DFT results

Mn substituting for Al at the Σ7 (321)[-111] symmetric tilt grain boundary in CsCl-type RuAl, substituting for Al 2.9 Å from the boundary plane, one solute atom per 1.00 nm² / r²SCAN (remark: not checked against measurements) / segregation energy from a substitutional site in bulk RuAl (negative if bound): 0.00 eV